gaseous InEt2(hmds), name: (bis(trimethylsilyl)amido)diethylindium (INCA-1); G0W0@ωB97X-D3(BJ)//ωB97X-D3(BJ) (remark: not checked against measurements); binding energy of occupied level 14, counted from the highest, with levels of like energy grouped: 14.6 eV; binding energy of occupied level 15, counted from the highest, with levels of like energy grouped: 15.1 eV; binding energy of occupied level 16, counted from the highest, with levels of like energy grouped: 16.1 eV; binding energy of occupied level 17, counted from the highest, with levels of like energy grouped: 19.7 eV; binding energy of occupied level 18, counted from the highest, with levels of like energy grouped: 21.8 eV; binding energy of occupied level 19, counted from the highest, with levels of like energy grouped: 22.0 eV
gaseous ZnMe(NEtMe), name: (ethylmethylamido)(methyl)zinc; G0W0@ωB97X-D3(BJ)//ωB97X-D3(BJ) (remark: not checked against measurements); binding energy of occupied level 14, counted from the highest, with levels of like energy grouped: 16.6 eV; binding energy of occupied level 15, counted from the highest, with levels of like energy grouped: 19.4 eV; binding energy of occupied level 16, counted from the highest, with levels of like energy grouped: 21.2 eV; binding energy of occupied level 17, counted from the highest, with levels of like energy grouped: 21.8 eV; binding energy of occupied level 18, counted from the highest, with levels of like energy grouped: 23.9 eV; binding energy of occupied level 19, counted from the highest, with levels of like energy grouped: 27.0 eV